First-principles data

With PBEsol, we obtain for Ba2Rh (P63mc) a N(E) within ~0.2 eV of EF of 0.668 states/eV per atom, a GH of 5.95 GPa, a modulus of elasticity (Hill average) of 15.42 GPa, a C11 of 30.55 GPa, a C12 of 13.22 GPa and a C13 of 6.79 GPa.
Calculations on orthorhombic NbSi2 (Cmcm) with LDA yield a N(E) within ~0.2 eV of EF of 0.417 states/eV per atom.
Calculations on monoclinic In3S2Se2 (C2/m) with LDA yield a N(E) within ~0.2 eV of EF of 0.196 states/eV per atom.
Calculations on orthorhombic B2CuTi2 (Cmmm) with TM yield a N(E) within ~0.2 eV of EF of 0.400 states/eV per atom.
With optB86b-vdW, we obtain for orthorhombic Bi2HfS2Zr (Imm2) a N(E) within ~0.2 eV of EF of 0.269 states/eV per atom.
Calculations on monoclinic ordered LaSn0.25Ge0.75 (Cm) with SCAN yield a N(E) within ~0.2 eV of EF of 0.761 states/eV per atom.
Calculations on trigonal CHf3N2 (P-3m1) with LDA yield a N(E) within ~0.2 eV of EF of 0.265 states/eV per atom.
Calculations on tetragonal NiTa7 (P4/mmm) (on the lattice of TiTa7) with r2SCAN yield a N(E) within ~0.2 eV of EF of 0.763 states/eV per atom.
Calculations on rhombohedral Ag5Sn (R32) with LDA yield a N(E) within ~0.2 eV of EF of 0.276 states/eV per atom.
With r2SCAN-L, we obtain for AgPd2Sn (P4mm) a N(E) within ~0.2 eV of EF of 0.474 states/eV per atom.
Calculations on 2H-Se2Ta (P63/mmc) (+0.8% uniaxial strain along [1-100]) with TM yield a N(E) within ~0.2 eV of EF of 0.807 states/eV per atom.
Calculations on hexagonal IrLaZn (P-6m2) (+1.6% uniaxial strain along [1-100]) with HSE06 yield a N(E) within ~0.2 eV of EF of 0.418 states/eV per atom, a mean carrier speed at the Fermi energy of 4.827 10⁵ m/s, a strain energy of -0.789 meV atom⁻¹ and a uniaxial stress (+ tensile, − compressive) of -0.927 GPa.